{"compound": "C2H7ClN4O5", "space_group": "P21/c", "system": "at 2 GPa", "method": "rVV10", "lowest optical-branch frequency at the BZ center (negative for an imaginary mode) [cm^-1]": 63.53}
{"compound": "C12H12S4", "space_group": "P21/c", "method": "rVV10", "lowest optical-branch frequency at the BZ center (negative for an imaginary mode) [cm^-1]": 17.50}
{"compound": "Cr4Mn2CAs", "space_group": "#164", "method": "PET-OMat-S (machine-learned potential)", "lowest optical-branch frequency at the BZ center (negative for an imaginary mode) [cm^-1]": 27.30}
{"compound": "hcp Cd", "space_group": "#194", "system": "at 1.5 GPa", "method": "optB88-vdW", "lowest optical-branch frequency at the BZ center (negative for an imaginary mode) [cm^-1]": 48.78}
{"compound": "CdFeIr2", "space_group": "#225", "method": "PBEsol", "lowest optical-branch frequency at the BZ center (negative for an imaginary mode) [cm^-1]": 134.0}
{"compound": "CS2", "space_group": "#136", "method": "PET-OMAD-S+D3(BJ) (machine-learned potential)", "remark": "doubtful: it relaxed to a cell whose proportions differ from the given one's by over 8%", "lowest optical-branch frequency at the BZ center (negative for an imaginary mode) [cm^-1]": 47.66}
{"compound": "Hf3TiC3N", "space_group": "#38", "method": "PET-MAD-S 1.6 (machine-learned potential)", "lowest optical-branch frequency at the BZ center (negative for an imaginary mode) [cm^-1]": 116.2}
{"compound": "NbMnIn", "space_group": "#194", "method": "LDA", "lowest optical-branch frequency at the BZ center (negative for an imaginary mode) [cm^-1]": 19.17}
{"compound": "dhcp Al", "system": "ε_biax = +1.5% in the (0001) plane", "method": "EAM (force field)", "lowest optical-branch frequency at the BZ center (negative for an imaginary mode) [cm^-1]": 81.87}
{"compound": "V2Pt3Zn", "space_group": "#123", "method": "PET-OMat-S (machine-learned potential)", "lowest optical-branch frequency at the BZ center (negative for an imaginary mode) [cm^-1]": 62.26}
{"compound": "Mg3LaHf2", "space_group": "#123", "method": "PBEsol", "lowest optical-branch frequency at the BZ center (negative for an imaginary mode) [cm^-1]": 57.37}
{"compound": "CaZrO3", "space_group": "#127", "method": "MACE-MPA-0 (machine-learned potential)", "lowest optical-branch frequency at the BZ center (negative for an imaginary mode) [cm^-1]": -116.1}
{"compound": "WPt5", "space_group": "#189", "method": "PET-OMAD-S (machine-learned potential)", "lowest optical-branch frequency at the BZ center (negative for an imaginary mode) [cm^-1]": 72.00}
{"compound": "HfTiAg", "space_group": "#107", "method": "PBEsol", "lowest optical-branch frequency at the BZ center (negative for an imaginary mode) [cm^-1]": 110.9}
{"compound": "beta-UCdO4", "system": "+2.4% axial strain in the [001] direction", "method": "r2SCAN", "lowest optical-branch frequency at the BZ center (negative for an imaginary mode) [cm^-1]": 88.50, "average high-frequency dielectric constant": 4.921, "orientationally averaged refractive index in the long-wavelength limit": 2.218}
{"compound": "HfZrSe2Te2", "space_group": "#12", "method": "r2SCAN+D3(BJ)", "lowest optical-branch frequency at the BZ center (negative for an imaginary mode) [cm^-1]": 60.19}